Task: estimate the r²SCAN result for neutral I_Te in tetragonal Rb2TeI6 (pure-element reservoirs, 36-atom supercell).
Answer: defect formation energy 2.06 eV

Q: What does r²SCAN give for neutral Va_Au (site 1 of 2) in Au4In10Bi (space group P-1, triclinic) (pure-element reservoirs, 30-atom supercell)?
A: The defect formation energy is 1.18 eV.

Q: What does HSE06 give for a neutral He interstitial in CuSeO4 (space group C2/c) (36-atom cell, from the pure elements) (remark: doubtful: it includes the strain energy of another functional's geometry)?
A: The defect formation energy is 0.32 eV.

Task: estimate the PET-OMat-S (machine-learned potential) result for neutral Te_Zn (site 2 of 5) in Zn5S3Te2 (space group Cm, monoclinic) (pure-element reservoirs, 30-atom supercell).
Answer: defect formation energy 2.92 eV

Q: What does OFR2 give for neutral N_i in Sr5Cu2O8 (space group I4/mmm, tetragonal) (pure-element reservoirs, 45-atom supercell) (remark: doubtful: it includes the strain energy of another functional's geometry)?
A: The defect formation energy is 2.83 eV.

Task: estimate the HSE06 result for a neutral Li interstitial in SrBi2O6 (space group P63/mcm) (36-atom cell, from the pure elements) (remark: doubtful: it includes the strain energy of another functional's geometry).
Answer: defect formation energy -2.31 eV

Task: estimate the mBEEF result for neutral Ag_i in Ca2AgTeO6 (space group P1, triclinic) (pure-element reservoirs, 30-atom supercell) (remark: doubtful: it includes the strain energy of another functional's geometry).
Answer: defect formation energy 1.12 eV

Q: What does r²SCAN give for neutral Va_Sr (10-fold site) in Sr2ZnAsBi (space group Cmc21, orthorhombic) (pure-element reservoirs, 30-atom supercell) (remark: doubtful)?
A: The defect formation energy is 4.04 eV.

Task: estimate the HSE06 result for neutral Va_Pt in MgPt2Pd8 (space group P-1, triclinic) (pure-element reservoirs, 33-atom supercell) (remark: doubtful: it includes the strain energy of another functional's geometry).
Answer: defect formation energy 1.44 eV

Task: estimate the r²SCAN result for neutral Va_Zr in CdZrF6 (space group Fm-3m, cubic) (pure-element reservoirs, 32-atom supercell).
Answer: defect formation energy 24.80 eV

Q: What does OFR2 give for neutral Va_V (14-fold site) in V6Ge2P (space group P31m, trigonal) (pure-element reservoirs, 27-atom supercell) (remark: doubtful: it includes the strain energy of another functional's geometry)?
A: The defect formation energy is 1.23 eV.

Task: estimate the GGA-PBEsol result for neutral Va_In (next to 3 Bi and 9 In) in In5Bi (space group R32, rhombohedral) (24-atom supercell, In-rich conditions) (remark: doubtful).
Answer: defect formation energy 0.42 eV